Simulation summary

Within r2SCAN+rVV10, the HfO2(101) (tetragonal zirconia structure)/Rh(001) interface (remark: this method failed a lab check: a work of adhesion's change between two substrates) is found to have a work of separation of 1.64 J/m², a work of adhesion (at most twice the metal's surface energy) of 1.64 J/m² and a contact angle of 118 degrees. Within r2SCAN+rVV10, P63/mmc BN(0001) on R3m ZrCl2(0001), fit 2 is found to have a work of separation of 0.311 J/m², a shortest distance across of 3.30 Å and an interface dipole of -0.0555 eV. Pm-3m KZnF3(110) on Amm2 BaTiO3(010), fit 2 was studied in r2SCAN+rVV10, where its work of separation equals 2.20 J/m², its shortest distance across equals 1.95 Å and its interface dipole equals 0.571 eV. Within r2SCAN+rVV10, the orthorhombic Cu2GeTe3(010)/zinc-blende ZnTe(110) interface (remark: this method failed a lab check: work of separation) is found to have a work of separation of 0.832 J/m².